DFT results

According to r2SCAN, CaAuAs [P-6m2] has a cell parameter a of 4.363 Å, a lattice parameter c of 4.139 Å, a D_calc of 7.593 g/cc, an avg. NN distance rNN of 2.766 Å and a shortest interatomic distance of 2.519 Å.
At the r2SCAN+D3(BJ) level, InClBr₂ [P1] shows a cell parameter a of 6.588 Å, a cell parameter along the b axis of 6.654 Å and a lattice parameter c of 6.664 Å.